compound	symmetry	case	theory	remark	result
hexagonal SSe3TaW	P-6m2	neutral Se vacancy defect (site 3 of 3), periodic cell with 36 atoms	r2SCAN+rVV10	-	avg. 1NN radial relaxation around the defect (+ outward, − inward) -0.064 Å; largest displacement magnitude among host-lattice atoms 0.069 Å
hexagonal NaPZn	P63/mmc	neutral Zn antisite on the Na site, periodic cell with 24 atoms	r²SCAN	-	avg. 1NN radial relaxation around the defect (+ outward, − inward) -0.032 Å; largest displacement magnitude among host-lattice atoms 0.118 Å
cubic Laves phase Mg2Th	-	neutral Th antisite on the Mg site, periodic cell with 24 atoms	r²SCAN	-	avg. 1NN radial relaxation around the defect (+ outward, − inward) 0.120 Å; largest displacement magnitude among host-lattice atoms 0.131 Å
MgPtAl5	P4/mmm	neutral Al-on-Mg antisite, 28-atom cell	r²SCAN	-	avg. 1NN radial relaxation around the defect (+ outward, − inward) -0.036 Å; largest displacement magnitude among host-lattice atoms 0.106 Å
monoclinic Co2Ni5Pd5	C2/m	neutral Ni vacancy defect (next to 4 Co, 2 Ni and 6 Pd), periodic cell with 36 atoms	GGA-PBEsol	-	avg. 1NN radial relaxation around the defect (+ outward, − inward) -0.020 Å; largest displacement magnitude among host-lattice atoms 0.141 Å
Au6Cu	P4/mmm	neutral Au vacancy (8-fold site), 28-atom cell	r²SCAN	-	avg. 1NN radial relaxation around the defect (+ outward, − inward) -0.054 Å; largest displacement magnitude among host-lattice atoms 0.054 Å
tetragonal C5NTi3V3	P4/mmm	neutral C vacancy defect (site 1 of 3), periodic cell with 48 atoms	r²SCAN	doubtful	avg. 1NN radial relaxation around the defect (+ outward, − inward) 0.087 Å; largest displacement magnitude among host-lattice atoms 0.152 Å
tetragonal AgAuZr2	P4mm	neutral Zr antisite on the Au site, periodic cell with 32 atoms	r²SCAN	doubtful: the result may have an error that comes from the set-up or the analysis	avg. 1NN radial relaxation around the defect (+ outward, − inward) 0.019 Å
LaPdMnGe2	I-4m2	neutral Mn vacancy, 25-atom cell	GGA-PBEsol	-	avg. 1NN radial relaxation around the defect (+ outward, − inward) -0.105 Å; largest displacement magnitude among host-lattice atoms 0.130 Å
Ti3Ni3Ge2Si	P-62m	neutral Si-on-Ni antisite, 27-atom cell	r²SCAN	-	avg. 1NN radial relaxation around the defect (+ outward, − inward) 0.009 Å; largest displacement magnitude among host-lattice atoms 0.189 Å
monoclinic As3Sb2Sc6Te	C2/m	neutral Sc vacancy defect (next to 3 As, 1 Sb and 2 Te), periodic cell with 36 atoms	r²SCAN	-	avg. 1NN radial relaxation around the defect (+ outward, − inward) 0.020 Å; largest displacement magnitude among host-lattice atoms 0.072 Å
monoclinic AlAs6Ga3In2	P2	neutral In vacancy defect, periodic cell with 24 atoms	r²SCAN	-	avg. 1NN radial relaxation around the defect (+ outward, − inward) -0.165 Å; largest displacement magnitude among host-lattice atoms 0.220 Å